Simulation summary

compound  symmetry  system  method  remark  result
cubic Ni2Y2O7  Fd-3m, No. 227  neutral O vacancy (V_{O}) (next to 4 Y), 44 atoms per supercell, pure elements as reference  PBEsol  doubtful  E_f 4.7 eV
hexagonal WTaCN  P-6m2, No. 187  (11-20) surface plane, 5.8 Å thin film  r²SCAN  -  density of states N(E) averaged over approximately E_F ± 0.2 eV 0.545 states/eV per atom
monoclinic Sb4Se4TeS  C2/m, No. 12  -  BEEF-vdW  -  isotropic shear modulus μ (Hill approximation) 10.80 GPa; Hill Young's modulus E_H 26.34 GPa; maximum phonon frequency at Γ (simulation cell) 195.5 cm^-1; polycrystalline Poisson's ratio ν (Hill average) 0.219
tetragonal MoTa4  I4/m, No. 87  (100) surface plane, 14.6 Å thin film  EAM (force field)  -  surface energy per unit area 2.4 J/m2